Computed values

PdAlSi (F-43m); DFT (r2SCAN); ΔEf: -0.5 eV/atom
hexagonal Y2TaIr3 (P63/mmc, #194); DFT (r2SCAN); ΔEf: -0.9 eV/atom
hexagonal Zr2CSb (P63/mmc, #194); DFT (r2SCAN); ΔEf: -0.9 eV/atom
tetragonal Na2CaThF8 (I-4m2, #119); DFT (r2SCAN); ΔEf: -3.9 eV/atom
tetragonal FeRh4ZnGa2 (P4/mmm, #123); DFT (r2SCAN); ΔEf: -0.6 eV/atom
BaSrIn2 (P4/mmm); DFT (r2SCAN); ΔEf: -0.5 eV/atom
monoclinic Ti4N3 (C2/m, #12); DFT (r2SCAN); ΔEf: -1.7 eV/atom
Cu2P8Se3I2 (Pbcm); r2SCAN+rVV10; ΔEf: -0.1 eV/atom